Simulation summary

Q: What does ωB97M-V//ωB97X-D3(BJ) give for the gas-phase dissociative ionization e⁻ + SiCl2BrI → SiCl2Br + I⁺ + 2 e⁻ (remark: not checked against measurements)?
A: The thermochemical threshold energy at 0 K is 13.35 eV.

Q: What does harmonic transition-state theory on rev-vdW-DF2 give for CH<sub>3</sub>CHNC(CH<sub>3</sub>)NC(CH<sub>2</sub>)CH<sub>3</sub>(ads) → CH<sub>3</sub>C(CH<sub>2</sub>)NC(CH<sub>3</sub>)NCCH<sub>3</sub>(ads) + H(ads) on Ni-terminated δ-Ni<sub>2</sub>Si(100) (axes b < a < c) (remark: this method missed its lab check on barriers)?
A: The log10 of the forward rate constant in s⁻¹ (200 °C) is 4.4, the log10 of the forward rate constant in s⁻¹ (300 °C) is 6.0, the log10 of the forward rate constant in s⁻¹ (400 °C) is 7.2, the log10 of the backward rate constant in s⁻¹ (300 °C, per site at unit coverages) is 8.5 and the log10 of the reaction probability per collision from the gas (300 °C) is 0.0.

Q: What does LAK on r2SCAN geometries give for an O atom (bonded to 1 In, 1 Ga and 1 Zn; 3.22 Å from the defect) at an O vacancy holding one H (charge -1; as H on metal; the missing O was bonded to 1 In, 1 Ga and 1 Zn; nearest metals Ga at 1.4 Å, In at 1.8 Å, Zn at 2.2 Å, In at 3.2 Å and Zn at 3.3 Å) in amorphous In-Ga-Zn oxide (In:Ga:Zn = 4:2:3) (remark: such values missed their lab check; a learned potential made the glass; it may ionize in a larger cell; metals trap two of the electrons, and in HSE06 such forms are almost never as stable as charge +1)?
A: The quadrupole coupling C_Q of ¹⁷O is 3.06 MHz.

Task: estimate the ωB97M-V//ωB97X-D3(BJ) result for the gas-phase silylation Ru(EtCp)2 + SiH4 → Ru(EtCp)(SiH3) + EtCpH (EtCpH: 1-ethylcyclopentadiene) (remark: not checked against measurements).
Answer: transition-state enthalpy at 298 K (relative to the separated reactants, singlet path, step 1 of 2) 147.3 kJ/mol